First-principles data

With ωB97X-D3(BJ), we obtain for the product complex for the gas-phase ligand-exchange reaction Ni(CH2CHCH2)2 + Si2H6 → NiH(CH2CHCH2) + CH2CHCH2SiH2SiH3 (2S+1 = 1) a Ni–C distance (bond broken in the reaction) of 3.52 Å, a Mayer bond order for the nickel–carbon bond that undergoes cleavage in the reaction of 0.00, a Si–H distance (bond broken in the reaction) of 1.73 Å, a Mayer bond order for the silicon–hydrogen bond that undergoes cleavage in the reaction of 0.40, a Ni-H internuclear distance for the bond formed in going from reactants to products of 1.49 Å and a Ni–H Mayer BO (bond made in the reaction) of 0.50. With PBE0-D3(BJ), we obtain for gaseous Ni(CO)3 a Ni-C internuclear separation (center-ligand) of 1.783 Å, a partial charge on the central Ni from IAO population analysis of 0.48 e and a central-atom Ni charge from Bader charge analysis of 0.46 e. With ωB97X-D3(BJ), we obtain for the Ni(CH2CHCH2)2 + SiH2Cl2 → Ni(CH2CHCH2)Cl + SiH2ClCH2CHCH2 ligand-exchange transition state in the gas phase (S = 0 pathway) a Ni···C separation in the bond undergoing cleavage of 2.01 Å, a Ni-C Mayer bond order (breaking bond) of 1.52, a Si···Cl separation in the bond undergoing cleavage of 2.50 Å, a Si-Cl Mayer bond order (breaking bond) of 0.44, a d(Ni–Cl) of the forming bond of 2.28 Å and a Mayer bond order (MBO) of the Ni–Cl bond being formed of 0.60. With ωB97X-D3(BJ), we obtain for gaseous NiCp2 (name: bis(cyclopentadienyl)nickel) a center-to-ligand Ni-C separation of 2.196 Å and a Cg–Ni–Cg angle (Cg = Cp ring centroid) of 180 degrees. With ωB97X-D3(BJ), we obtain for the reactant complex of the gas-phase ligand exchange Ni(CH2CHCH2)Cp + Al(CH3)3 → Ni(CH2CHCH2)(CH3) + Al(CH3)2Cp (singlet) a Ni–C distance (bond broken in the reaction) of 2.09 Å, a Mayer bond order for the nickel–carbon bond that undergoes cleavage in the reaction of 1.83, an Al–C distance (bond broken in the reaction) of 1.97 Å, a Mayer bond order for the aluminum–carbon bond that undergoes cleavage in the reaction of 1.06, a Ni-C internuclear distance for the bond formed in going from reactants to products of 3.64 Å and a Ni–C Mayer BO (bond made in the reaction) of 0.00. With ωB97X-D3(BJ), we obtain for the reaction of Ni(CH2CHCH2)2 with HCl to form Ni(CH2CHCH2)Cl and CH3CHCH2 in the gas phase a Ni–C interatomic distance for the bond that reacts in the first reactant of 1.97 Å, a Mayer bond order (MBO) of the reactive Ni–C bond in the first reactant of 1.75, a q(Ni) (Hirshfeld, reactant 1) of 0.10 e, an internuclear distance of the reacting H–Cl bond in the second reactant of 1.28 Å and a Mayer's bond order for the reacting hydrogen-chlorine bond in the second-listed reactant of 0.99. Calculations on the reactant complex of the gas-phase ligand exchange Ni(CH2CHCH2)Cp + Al(CH3)2Cl → NiCpCl + Al(CH2CHCH2)(CH3)2 (2S+1 = 1) with ωB97X-D3(BJ) (remark: spin-contaminated) yield a Ni–C distance (bond broken in the reaction) of 1.97 Å, a Mayer bond order for the nickel–carbon bond that undergoes cleavage in the reaction of 2.02, an Al–Cl distance (bond broken in the reaction) of 2.15 Å, a Mayer bond order for the aluminum–chlorine bond that undergoes cleavage in the reaction of 1.02, a Ni-Cl internuclear distance for the bond formed in going from reactants to products of 3.62 Å and a Ni–Cl Mayer BO (bond made in the reaction) of 0.02. Calculations on gaseous Ni(CO)3(OH2) with PBE0-D3(BJ) yield a Ni-C internuclear separation (center-ligand) of 1.780 Å, a Ni-O internuclear separation (center-ligand) of 2.260 Å, a partial charge on the central Ni from IAO population analysis of 0.59 e and a central-atom Ni charge from Bader charge analysis of 0.51 e. Calculations on gaseous Ni(CO)(PH3)⁺ (doublet, cation of: carbonyl(phosphine)nickel) with ωB97X-D3(BJ) yield a r(Ni-C) of 1.920 Å, a r(Ni-P) of 2.287 Å and a C–Ni–P interatomic angle of 180 degrees. With ωB97X-D3(BJ), we obtain for gaseous Ni(CO)3(N2) (name: tricarbonyl(dinitrogen)nickel) a center-to-ligand Ni-C separation of 1.821 Å, a center-to-ligand Ni-N separation of 1.992 Å, a θ(C–Ni–C) of 112 degrees and a C–Ni–N interatomic angle of 107 degrees. Calculations on an intermediate complex in the ligand exchange Ni(CH2CHCH2)2 + Al(CH3)3 → Ni(CH2CHCH2)(CH3) + Al(CH2CHCH2)(CH3)2 in the gas phase (singlet, both breaking and forming bonds present) with ωB97X-D3(BJ) yield a Ni–C distance (bond broken in the reaction) of 2.10 Å, a Mayer bond order for the nickel–carbon bond that undergoes cleavage in the reaction of 0.91, an Al–C distance (bond broken in the reaction) of 2.20 Å, a Mayer bond order for the aluminum–carbon bond that undergoes cleavage in the reaction of 0.47, a Ni-C internuclear distance for the bond formed in going from reactants to products of 2.02 Å and a Ni–C Mayer BO (bond made in the reaction) of 0.69. Calculations on the gas-phase protolysis Ni(CH2CHCH2)Cp + HCOOH → Ni(HCOO)Cp + CH3CHCH2 with ωB97X-D3(BJ) yield a Ni–C interatomic distance for the bond that reacts in the first reactant of 1.94 Å, a Mayer bond order (MBO) of the reactive Ni–C bond in the first reactant of 1.96, a q(Ni) (Hirshfeld, reactant 1) of 0.10 e, an internuclear distance of the reacting H–O bond in the second reactant of 0.97 Å and a Mayer's bond order for the reacting hydrogen-oxygen bond in the second-listed reactant of 0.95. With ωB97X-D3(BJ), we obtain for the product complex of the gas-phase protolysis Ni(CH2CHCH2)Cp + HCOOH → Ni(HCOO)Cp + CH3CHCH2 (2S+1 = 1) a Ni–C distance (bond broken in the reaction) of 2.03 Å, a Mayer bond order for the nickel–carbon bond that undergoes cleavage in the reaction of 1.19, a H–O distance (bond broken in the reaction) of 2.66 Å, a Mayer bond order for the hydrogen–oxygen bond that undergoes cleavage in the reaction of 0.00, a Ni-O internuclear distance for the bond formed in going from reactants to products of 1.87 Å and a Ni–O Mayer BO (bond made in the reaction) of 0.65. With ωB97X-D3(BJ), we obtain for the gas-phase protolysis NiCp2 + CH3OH → Ni(CH3O)Cp + CpH a Ni–C interatomic distance for the bond that reacts in the first reactant of 2.19 Å, a Mayer bond order (MBO) of the reactive Ni–C bond in the first reactant of 1.87, a q(Ni) (Hirshfeld, reactant 1) of 0.23 e, an internuclear distance of the reacting H–O bond in the second reactant of 0.96 Å and a Mayer's bond order for the reacting hydrogen-oxygen bond in the second-listed reactant of 0.98. Calculations on the transition state of the gas-phase ligand exchange Ni(CH2CHCH2)Cp + AlCl3 → NiCpCl + Al(CH2CHCH2)Cl2 (step 1 of the 2-step path with 2S+1 = 1) with ωB97X-D3(BJ) (remark: spin-contaminated) yield a Ni–C distance (bond broken in the reaction) of 1.98 Å, a Mayer bond order for the nickel–carbon bond that undergoes cleavage in the reaction of 1.48, an Al–Cl distance (bond broken in the reaction) of 2.16 Å, a Mayer bond order for the aluminum–chlorine bond that undergoes cleavage in the reaction of 0.95, a Ni-Cl internuclear distance for the bond formed in going from reactants to products of 2.78 Å and a Ni–Cl Mayer BO (bond made in the reaction) of 0.20. With ωB97X-D3(BJ), we obtain for the product complex of the gas-phase silylation Ni(CH2CHCH2)Cp + Si2H6 → Ni(SiH3)Cp + SiH3CH2CHCH2 (singlet) a Ni–C distance (bond broken in the reaction) of 1.98 Å, a Mayer bond order for the nickel–carbon bond that undergoes cleavage in the reaction of 1.33, a bond length d_Si–Si of the cleaving bond of 3.86 Å, a Mayer bond order of the Si-Si bond cleaved in the reaction of 0.00, a Ni-Si internuclear distance for the bond formed in going from reactants to products of 2.20 Å and a Ni–Si Mayer BO (bond made in the reaction) of 0.84. With ωB97X-D3(BJ), we obtain for the gas-phase ligand exchange Ni(CH2CHCH2)2 + SiH2Cl2 → Ni(CH2CHCH2)Cl + SiH2ClCH2CHCH2 a Ni–C interatomic distance for the bond that reacts in the first reactant of 1.97 Å, a Mayer bond order (MBO) of the reactive Ni–C bond in the first reactant of 1.75, a q(Ni) (Hirshfeld, reactant 1) of 0.10 e, an internuclear distance of the reacting Si–Cl bond in the second reactant of 2.04 Å, a Mayer's bond order for the reacting silicon-chlorine bond in the second-listed reactant of 1.18 and a Hirshfeld charge on Si in the second reactant of 0.35 e. With ωB97X-D3(BJ), we obtain for gaseous Ni(CO)2(NCMe)⁻ (doublet, anion of: (acetonitrile)dicarbonylnickel) a center-to-ligand Ni-C separation of 1.751 Å, a r(Ni-N) of 1.876 Å, a θ(C–Ni–C) of 117 degrees and a C–Ni–N interatomic angle of 122 degrees. With ωB97X-D3(BJ), we obtain for gaseous Ni(CNMe)⁺ (doublet, cation of: (methyl isocyanide)nickel) a center-to-ligand Ni-C separation of 1.910 Å. Calculations on the transition state of the gas-phase ligand exchange Ni(CH2CHCH2)Cp + Si2H6 → NiHCp + CH2CHCH2SiH2SiH3 (S = 0 pathway) with ωB97X-D3(BJ) yield a Ni···C separation in the bond undergoing cleavage of 2.08 Å, a Ni-C Mayer bond order (breaking bond) of 0.41, a Si···H separation in the bond undergoing cleavage of 2.30 Å, a Si-H Mayer bond order (breaking bond) of 0.12, a d(Ni–H) of the forming bond of 1.45 Å and a Mayer bond order (MBO) of the Ni–H bond being formed of 0.78. Calculations on the reactant complex of the gas-phase ligand exchange NiCp2 + Al(CH3)3 → Ni(CH3)Cp + Al(CH3)2Cp (triplet) with ωB97X-D3(BJ) yield a Ni–C distance (bond broken in the reaction) of 2.19 Å, a Mayer bond order for the nickel–carbon bond that undergoes cleavage in the reaction of 1.84, an Al–C distance (bond broken in the reaction) of 1.96 Å, a Mayer bond order for the aluminum–carbon bond that undergoes cleavage in the reaction of 1.08, a Ni-C internuclear distance for the bond formed in going from reactants to products of 4.17 Å and a Ni–C Mayer BO (bond made in the reaction) of 0.00. Calculations on the gas-phase ligand exchange Ni(CH2CHCH2)Cp + Al(CH3)3 → Ni(CH3)Cp + Al(CH2CHCH2)(CH3)2 with ωB97X-D3(BJ) yield a Ni–C interatomic distance for the bond that reacts in the first reactant of 1.94 Å, a Mayer bond order (MBO) of the reactive Ni–C bond in the first reactant of 1.96, a q(Ni) (Hirshfeld, reactant 1) of 0.10 e, an internuclear distance of the reacting Al–C bond in the second reactant of 1.96 Å, a Mayer's bond order for the reacting aluminum-carbon bond in the second-listed reactant of 1.05 and a Hirshfeld charge on Al in the second reactant of 0.59 e. Calculations on the transition state of the gas-phase protolysis Ni(CH2CHCH2)Cp + HCOOH → Ni(CH2CHCH2)(HCOO) + CpH (S = 0 pathway) with ωB97X-D3(BJ) yield a Ni···C separation in the bond undergoing cleavage of 2.18 Å, a Ni-C Mayer bond order (breaking bond) of 0.85, a H···O separation in the bond undergoing cleavage of 1.22 Å, a H-O Mayer bond order (breaking bond) of 0.45, a d(Ni–O) of the forming bond of 1.94 Å and a Mayer bond order (MBO) of the Ni–O bond being formed of 0.46. Calculations on the gas-phase ligand exchange NiCp2 + Al(CH3)3 → Ni(CH3)Cp + Al(CH3)2Cp with ωB97X-D3(BJ) yield a Ni–C interatomic distance for the bond that reacts in the first reactant of 2.19 Å, a Mayer bond order (MBO) of the reactive Ni–C bond in the first reactant of 1.87, a q(Ni) (Hirshfeld, reactant 1) of 0.23 e, an internuclear distance of the reacting Al–C bond in the second reactant of 1.96 Å, a Mayer's bond order for the reacting aluminum-carbon bond in the second-listed reactant of 1.05 and a Hirshfeld charge on Al in the second reactant of 0.59 e. Calculations on the transition state of the gas-phase protolysis Ni(CH2CHCH2)Cp + N2H4 → Ni(NH2NH)Cp + CH3CHCH2 (S = 0 pathway) with ωB97X-D3(BJ) yield a Ni···C separation in the bond undergoing cleavage of 2.06 Å, a Ni-C Mayer bond order (breaking bond) of 0.93, a H···N separation in the bond undergoing cleavage of 1.38 Å, a H-N Mayer bond order (breaking bond) of 0.35, a d(Ni–N) of the forming bond of 1.87 Å and a Mayer bond order (MBO) of the Ni–N bond being formed of 0.81. Calculations on the post-reactive complex for Ni(CH2CHCH2)2 + Si2H6 → Ni(CH2CHCH2)(SiH3) + SiH3CH2CHCH2 (silylation, gas phase) (2S+1 = 1) with ωB97X-D3(BJ) yield a Ni–C distance (bond broken in the reaction) of 1.99 Å, a Mayer bond order for the nickel–carbon bond that undergoes cleavage in the reaction of 1.23, a bond length d_Si–Si of the cleaving bond of 4.05 Å, a Mayer bond order of the Si-Si bond cleaved in the reaction of 0.00, a Ni-Si internuclear distance for the bond formed in going from reactants to products of 2.25 Å and a Ni–Si Mayer BO (bond made in the reaction) of 0.72. With ωB97X-D3(BJ), we obtain for the reaction of Ni(CH2CHCH2)2 with N2H4 to form Ni(CH2CHCH2)(NH2NH) and CH3CHCH2 in the gas phase a Ni–C interatomic distance for the bond that reacts in the first reactant of 1.97 Å, a Mayer bond order (MBO) of the reactive Ni–C bond in the first reactant of 1.75, a q(Ni) (Hirshfeld, reactant 1) of 0.10 e, an internuclear distance of the reacting H–N bond in the second reactant of 1.02 Å and a Mayer's bond order for the reacting hydrogen-nitrogen bond in the second-listed reactant of 0.99. Calculations on gaseous Ni(CO)3(PH3) with PBE0-D3(BJ) yield a Ni-C internuclear separation (center-ligand) of 1.788 Å, a Ni-P internuclear separation (center-ligand) of 2.191 Å, a partial charge on the central Ni from IAO population analysis of 0.58 e and a central-atom Ni charge from Bader charge analysis of 0.36 e. Calculations on the transition state of the gas-phase ligand exchange Ni(CH2CHCH2)Cp + SiH2Cl2 → NiHCp + SiHCl2CH2CHCH2 (along the triplet reaction coordinate) with ωB97X-D3(BJ) yield a Ni···C separation in the bond undergoing cleavage of 2.13 Å, a Ni-C Mayer bond order (breaking bond) of 1.03, a Si···H separation in the bond undergoing cleavage of 1.69 Å, a Si-H Mayer bond order (breaking bond) of 0.48, a d(Ni–H) of the forming bond of 1.62 Å and a Mayer bond order (MBO) of the Ni–H bond being formed of 0.47. Calculations on the transition state of the gas-phase silylation NiCp2 + SiH4 → Ni(SiH3)Cp + CpH (triplet path) with ωB97X-D3(BJ) yield a Ni···C separation in the bond undergoing cleavage of 2.17 Å, a Ni-C Mayer bond order (breaking bond) of 0.92, a H···Si separation in the bond undergoing cleavage of 2.01 Å, a H-Si Mayer bond order (breaking bond) of 0.29, a d(Ni–Si) of the forming bond of 2.39 Å and a Mayer bond order (MBO) of the Ni–Si bond being formed of 0.64.